Simulation summary

According to GGA-PBEsol, the band of the Si-O stretch of O bonded to Hf and Si (one mode per cell) at the reacting site after the step O-H* + Hf(NMe2)4 → O-Hf(NMe2)3* + HNMe2 on β-Si₃N₄(0001) with OH and NH coverages of 6.0 and 6.0 nm⁻² (1.5 nm² surface cell) (remark: the product may have lower forms) has an avg. bond length (stretching bonds) of 1.624 angstrom. According to rev-vdW-DF2, the band of the Mo-O stretch of O bonded to Hf and Mo (one mode per cell) at the reacting site after the step MoCl5 → MoCl4* + Cl* on bare monoclinic HfO2(-111) (1.3 nm² cell) (remark: the product may have lower forms) has an avg. bond length (stretching bonds) of 1.764 angstrom. At the r2SCAN+rVV10 level, the band of the O-H stretch of weakly hydrogen-bonded OH bonded to Hf and two La (one mode per cell) at the reacting site before the step O-HfCl3* + H2O → O-HfCl2(OH)* + HCl (earlier: HfCl4 binds at O-H and loses Cl as HCl) on hydroxylated (0001) surface of hexagonal La₂O₃ with 10.0 OH groups per square nanometer (1.2 nm² surface cell) (remark: one of several forms of this termination) shows an avg. bond length (stretching bonds) of 0.969 angstrom, a bond-projected interatomic force constant in Cartesian coordinates of 46.4 eV/Å² and a hydrogen-bonded H···Cl separation of 2.63 angstrom. At the GGA-PBEsol level, the band of the Ga-O stretch of O bonded to Ga and Si (mixed with the antisymmetric Si-O stretch of O bonded to Ga and Si; the higher in wavenumber of 2 such; one mode per cell) at the reacting site after the step O-H* + O-SiMe2(NMe2)* → (O)2SiMe2* + HNMe2 (earlier: SiMe2(NMe2)2 binds at O-H and loses NMe2 as HNMe2) on amorphous InGaZnO₄ with a surface OH density of 6.9 nm⁻² (1.2 nm² surface cell) (remark: one small patch, and a learned potential made the glass; the product may have lower forms) shows an avg. bond length (stretching bonds) of 1.790 angstrom.